Simulation summary

Task: estimate the transition-state theory on rev-vdW-DF2//r2SCAN+rVV10 result for (dimethylamino)trimethylsilane adsorbed on (101)-oriented α-cristobalite SiO₂ capped with 4.9 OCH₃ per nm² of surface (A = 1.63 nm², P = 10 Pa) (remark: not checked against measurements; a lower, reacted state exists).
Answer: log10 θ_mol,eq (fractional, non-reactive) at 250 °C -10.7

Task: estimate the transition-state theory on optB88-vdW//r2SCAN+rVV10 result for HfCl4 adsorbed on a full inhibitor layer of trimethylamine (bound by NMe3 → C3H8N* + ½ H2; 3.2 per nm²) on clean (0001) facet of Ru (A = 1.57 nm², P = 10 Pa) (remark: not checked against measurements; it binds more strongly between the inhibitors; rates may be too high at low temperature; with estimated vibrations).
Answer: log10 θ_mol,eq (fractional, non-reactive) at 250 °C -7.6

Q: What does transition-state theory on optB88-vdW//r2SCAN+rVV10 give for (cyclopentadienyl)tris(dimethylamido)zirconium adsorbed on amorphous HfO2 with 6.7 OH per nm² (1.19 nm² cell, gas at 10 Pa) (remark: not checked against measurements; includes a rearrangement of the surface; one patch of a glass that a learned potential made)?
A: The log10 θ_mol,eq (fractional, non-reactive) at 250 °C is -2.5.

Q: What does transition-state theory on r2SCAN+rVV10 give for Mo(C6H6)2 adsorbed on a full inhibitor layer of butanethiol (bound by BuSH → C4H9S* + ½ H2; 5.9 per nm²) on clean (110) facet of Mo (A = 1.54 nm², P = 10 Pa) (remark: not checked against measurements; a structure isn't fully relaxed; with estimated vibrations)?
A: The log10 θ_mol,eq (fractional, non-reactive) at 250 °C is -9.7.

Q: What does transition-state theory on r2SCAN+rVV10 give for MoO2Cl2 adsorbed on a full inhibitor layer of pyridine (bound by pyridine → C5H4N* + ½ H2; 4.5 per nm²), less one molecule per cell, on clean TiN(100) (A = 1.78 nm², P = 10 Pa) (remark: not checked against measurements; the adsorbed precursor is ionized, so this holds only at about one per cell; with estimated vibrations)?
A: The log10 θ_mol,eq (fractional, non-reactive) at 400 °C is -3.7.

Task: estimate the transition-state theory on optB88-vdW//r2SCAN+rVV10 result for MoO2Cl2 adsorbed on a full inhibitor layer of 1,2-ethanedithiol (bound by ethanedithiol + OH* → C2H5S2* + H2O; 2.7 per nm²), less one molecule per cell, on amorphous Al₂O₃ with 7.2 OH/nm² (A = 1.11 nm², P = 10 Pa) (remark: not checked against measurements; one patch of a glass that a learned potential made; the slab has a lower form; with estimated vibrations).
Answer: log10 θ_mol,eq (fractional, non-reactive) at 400 °C -3.3

Task: estimate the transition-state theory on optB88-vdW//r2SCAN+rVV10 result for tetrakis(dimethylamido)hafnium adsorbed on clean (110) facet of W (A = 1.13 nm², P = 10 Pa) (remark: not checked against measurements).
Answer: log10 θ_mol,eq (fractional, non-reactive) at 250 °C 0.0

Q: What does transition-state theory on HSE06-D3(BJ)//r2SCAN+rVV10 give for tetrakis(dimethylamido)hafnium adsorbed on a full inhibitor layer of bis(dimethylamino)dimethylsilane (bound by SiMe2(NMe2)2 + H* → SiC4H12N* + C2H7N; 1.4 per nm²) on Cu2O(100) with 5.6 bridging OH per nm² (a model of copper's native oxide) (1.43 nm² cell, gas at 10 Pa) (remark: not checked against measurements; with estimated vibrations)?
A: The log10 θ_mol,eq (fractional, non-reactive) at 250 °C is -6.4.

Q: What does transition-state theory on r2SCAN+rVV10 give for MoO2Cl2 adsorbed on a full inhibitor layer of (dimethylamino)trimethylsilane (bound by SiMe3(NMe2) + H* → SiC3H9* + C2H7N; 3.0 per nm²) on hydroxylated m-ZrO₂(-111) with 4.5 bridging OH/nm² (A = 1.33 nm², P = 10 Pa) (remark: not checked against measurements; with estimated vibrations)?
A: The log10 θ_mol,eq (fractional, non-reactive) at 400 °C is -11.2.

Q: What does transition-state theory on HSE06-D3(BJ)//r2SCAN+rVV10 give for pinacolborane adsorbed on amorphous Si₃N₄ with 4.3 NH₂ and 4.3 NH per 100 Å² of surface (A = 1.16 nm², P = 10 Pa) (remark: not checked against measurements; one patch of a glass that a learned potential made; the slab has a lower form)?
A: The log10 θ_mol,eq (fractional, non-reactive) at 250 °C is -5.3.

Task: estimate the transition-state theory on optB88-vdW//r2SCAN+rVV10 result for tricarbonyl(2,3-dimethylbutadiene)ruthenium adsorbed on a full inhibitor layer of acetylacetone (enol) (bound by Hacac → C5H7O2* + ½ H2; 2.7 per nm²) on clean (111) facet of Cu (A = 1.48 nm², P = 10 Pa) (remark: not checked against measurements; the inhibitors move aside, over an unknown barrier; with estimated vibrations).
Answer: log10 θ_mol,eq (fractional, non-reactive) at 250 °C -8.9